DFT results

[LAK on r2SCAN geometries] amorphous InGaZnO4 of low density (5.53 g/cm³), Ga atom (bonded to 4 O; to 5 O without the defect; 2.44 Å from the defect) at an O vacancy holding one H (charge +1; as H on metal; the missing O was bonded to 3 Ga and 1 Zn; nearest metals Ga at 2.1 Å, Zn at 2.2 Å, Ga at 2.4 Å, Ga at 2.5 Å and Ga at 3.1 Å) (remark: such values missed their lab check; a learned potential made the glass; the structure isn't a minimum in HSE06): ⁷¹Ga quadrupole coupling C_Q (eQV_zz/h) = -16.0 MHz